## K2AuBr2Cl2 in Fmmm
r2SCAN+rVV10 shifted to the HSE06 gap results
RI (long-wavelength limit): 2.08
high-frequency relative permittivity: 4.34
optical constant n at 589 nm: 1.44
birefringence in the long-wavelength limit: 0.623
Δn(589 nm): 0.578
photon energy at which the direct absorption coefficient reaches 1 μm⁻¹: 1.57 eV

## alpha-ThSi2-type lanthanum digermanide
DFT-r2SCAN results
imaginary part of the interband dielectric function at 0.5 eV: 90
imaginary part of the interband dielectric function at 0.75 eV: 47
imaginary part of the interband dielectric function at 1 eV: 36
imaginary part of the interband dielectric function at 1.25 eV: 32
imaginary part of the interband dielectric function at 1.5 eV: 28
imaginary part of the interband dielectric function at 2 eV: 18

## YMg2Rh2 in P4/mbm
DFT-r2SCAN results
calculated band gap E$_g$: 0.00 eV

## Nb$_3$GaCN in #164
DFT-r2SCAN results
V/N: 13.2 Å3/atom